Calculated properties

A neutral Zr vacancy (10-fold site) in Zr3CoSi3 (space group C2/m) (42-atom cell, from the pure elements) was studied in PET-OMAD-S (machine-learned potential), where its defect formation energy equals 3.70 eV. A neutral As vacancy in Na4BaAs2 (space group R-3m) (28-atom cell, from the pure elements) was studied in MACE-MPA-0 (machine-learned potential), where its defect formation energy equals 2.31 eV. Within rVV10, a two-dimensional (2D) nanosheet of MnCoNiSe3 (space group P21/m) (1L) (remark: doubtful) is found to have a density of states within about 0.2 eV of the Fermi level of 0.613 states/eV per atom, a spin polarisation near the Fermi level of 35.92 % and a largest spin moment on one atom of 2.776 μB. Pt substituting for Ir (next to 6 Ir, 4 Mg and 4 Zr) in MgZr2Ir3 (space group P4/mmm) (1 in 12) was studied in HSE06 hybrid DFT, where its density of states within about 0.4 eV of the Fermi level equals 0.382 states/eV per atom. Within rev-vdW-DF2, the (10-10) surface of Sc3RhIn3Sn2 (space group P-62m) (19.0 Å film) is found to have a density of states within about 0.2 eV of the Fermi level of 0.437 states/eV per atom. MgHg2MnTe4 (space group P-4m2) was studied in r2SCAN meta-GGA, where its volume equals 34.1 Å³/atom. Within DFT (PBEsol), a neutral P monovacancy (V_P) in CaTiP2O8 (space group C2/m) (36-site supercell) is found to have a net spin moment of the cell of 1 μB and a largest spin moment on one atom of 0.282 μB. A neutral C monovacancy (V_C) (next to 2 Si and 2 W) in WTi2SiC4 (space group Pm) (32-site supercell) was studied in HISS, where its density of states within about 0.4 eV of the Fermi level equals 0.227 states/eV per atom. BaAu2Sn (space group R-3m) was studied in r2SCAN+SOC (remark: doubtful: it includes the strain energy of another functional's geometry), where its energy of formation equals -0.60 eV/atom. The (010) surface of BaTa2O6 (space group C2/m) (7.8 Å film) was studied in HSE06 hybrid DFT, where its mean distance to the nearest neighbour equals 1.939 Å, its distance between the film's outermost nuclei equals 6.380 Å and its shortest distance between two atoms equals 1.788 Å. Y8O3N3 (space group C222) was studied in TM (remark: doubtful: it includes the strain energy of another functional's geometry), where its energy of formation equals -2.06 eV/atom. Within OFR2, the (110) surface of RhPt (space group I41/amd) (6.8 Å film) is found to have a theoretical band gap of 0.00 eV. Within r2SCAN+D3(BJ)-ATM, Zr3Te(110) surface (space group P4/mmm) (7.8 Å slab) is found to have a work function of 3.72 eV. Within MACE-MPA-0+D3(BJ) (machine-learned potential), a sheet of Ca2SCl2 (space group R-3m) (1 layer) is found to have a cleavage energy of 0.22 J/m2. Within HSEsol, a substitutional Si impurity at the Ga site (Si_Ga) in a sheet of Mn2Ga2Se5 (dopant: Si, 12.5%) (remark: not the ground state) is found to have a net spin moment of the cell of 39.35 μB and a largest spin moment on one atom of 4.602 μB. Within rMS-RPBEl, a substitutional Mo impurity at the Ta site (Mo_Ta) in TaNbSi (space group Fmmm) (substituted fraction x = 1/12) (remark: doubtful: it includes the strain energy of another functional's geometry) is found to have a substitution energy of 0.40 eV.